{"formula": "SmAg₂Zn", "sg": "C2/c, no. 15", "xc": "PBEsol", "shortest distance from Ag to another atom [Å]": 2.628}